Within hybrid DFT (HSE06), In₄B₂N₄AsP [Cm, no. 8] (cell parameters taken from Ga₄B₂N₄AsP) is found to have a calculated VBM–CBM gap of 1.1 eV.
Within hybrid DFT (HSE06), Li4SrSb2 [R-3m] is found to have a calculated VBM–CBM gap of 1.2 eV.
Within HISS, TaTiW [Imma] is found to have a calculated VBM–CBM gap of 0.0 eV.
TiPtSi [F4̄3m, no. 216] (biaxial ε∥ = +1%, (001) plane) was studied in AM05, where its calculated VBM–CBM gap equals 0.8 eV.
Within DFT (r2SCAN), La₆As₃PSe₂ [C2, no. 5] is found to have a calculated VBM–CBM gap of 0.0 eV.
LaNiSb₂ [P4/nmm, no. 129] (biaxially strained by +1% in the (110) plane, cell otherwise fixed) was studied in hybrid DFT (HSE06), where its calculated VBM–CBM gap equals 0.0 eV.
Ti₂Pt₂GeSi [P4̄m2, no. 115] (biaxially strained by +2.4% in the (001) plane, cell otherwise fixed) was studied in DFT (PBEsol), where its calculated VBM–CBM gap equals 0.8 eV.
Measurements on unstrained Ga2Se3 (β, Cc) find a band gap of 2.04 eV (77 K, indirect, electroabsorption). Within hybrid DFT (HSE06), β-gallium(III) selenide [Cc, no. 9] (biaxial ε∥ = +4.5%, (010) plane) is found to have a calculated VBM–CBM gap of 1.9 eV.